bare monoclinic HfO2(001), surface Hf atom (bonded to 5 O, and to O of the adsorbate; 0.8 Å below the adsorbate-free surface's top heavy atom) beside intact adsorbed H2O, coverage 0.95 per nm²
functional: r2SCAN on r2SCAN+rVV10 geometries
remark: the surface is metastable, as it has a lower form; at best metastable, as a reacted form is lower
Bader charge of Hf (ground state): 2.62 e
Bader charge of Hf (with the core hole, counting its charge): 2.76 e